1. MgZnSi2O6 (R3): PBE+D3(BJ) (remark: doubtful: it includes the strain energy of another functional's geometry) heat of formation -2.51 eV atom⁻¹
2. TlBiSSe (C2/m, No. 12), (100) surface plane, t_film = 15.1 Å: SevenNet-l3i5 (machine-learned potential) surface energy σ 0.12 J m-2